Simulation summary

| formula | case | functional | remark | result |
|---|---|---|---|---|
| second transition state for cleavage of the Si-N bond in the silicon nitride cluster model SiH(OH)2-NHSiH3 by aqueous HF2⁻ | 3 further explicit waters, etchant at 1 mol/L, associative path; at this point: 2 H transfers | B3LYP-D4/C-PCM | - | Si-N distance (bond to the leaving group) 1.828 Å; magnitude of the imaginary frequency 852 cm-1 |
| m-HfO2 | Co_i center, charge +3, spin 1, about Ci symmetry, nucleus: O with 4 Hf at 2.15 to 2.27 Å, 2.58 Å from the atom with the most spin, mean of 2 alike | r2SCAN on HSE06 geometries | in a test radical the isotropic part was over 25% off the all-electron value | isotropic ¹⁷O hyperfine coupling a -9.71 MHz; axial ¹⁷O hyperfine coupling b (A∥ = a + 2b) -4.08 MHz |
| interstitial O2 molecule in a-GaZnO with Ga:Zn = 2:1 | site next to a void, relaxing at q = 0 to triplet O2 with one O–Zn bond of 2.49 Å and no metal bond on the other O | DFT (r2SCAN) | a learned potential made the glass; not checked against measurements, and a related check on crystals missed; one site in one model | effective correlation energy U 0.18 eV |
| bare β-Si3N4(10-10) | Al atom (in CH3Al; bonded to C, and to 3 N of the surface) of reacted AlMe2Cl (split into CH3Al (on N), CH3 (on Si) and Cl (on Si)), coverage 0.76 per nm² | r2SCAN ΔSCF on r2SCAN+rVV10 geometries | not checked against measurements; other products may be lower | core-level Al 2p3/2 binding-energy shift (relative to Al bonded to 2 C and Cl in gaseous AlMe2Cl) -0.86 eV; initial-state part of the Al 2p3/2 shift (relative to Al bonded to 2 C and Cl in gaseous AlMe2Cl) 0.60 eV; final-state (screening) part of the Al 2p3/2 shift (relative to Al bonded to 2 C and Cl in gaseous AlMe2Cl) -1.46 eV |